{"formula": "sodium metaniobate (NaNbO3)", "sg": "Pmc2_1, No. 26", "xc": "r²SCAN", "spontaneous polarization [μC/cm²]": 47.5, "barrier height for polarisation switching, upper bound [meV per atom]": 5.5, "upper bound on the polar well depth [meV per atom]": 5.5, "upper limit on the intrinsic ferroelectric switching field Esw [MV/cm]": 2.4, "energy of the nonpolar reference structure relative to the polar phase [meV per atom]": 5.5, "observed": "NaNbO3 (phase not stated): spontaneous polarisation = 12 μC/cm² (at the Curie temperature)"}
{"formula": "Tl2ZnI4", "sg": "P21", "xc": "r2SCAN+rVV10", "spontaneous polarization [μC/cm²]": 6.8, "barrier height for polarisation switching, upper bound [meV per atom]": 3.7, "upper bound on the polar well depth [meV per atom]": 3.7, "upper limit on the intrinsic ferroelectric switching field Esw [MV/cm]": 3.5, "energy of the nonpolar reference structure relative to the polar phase [meV per atom]": 3.7}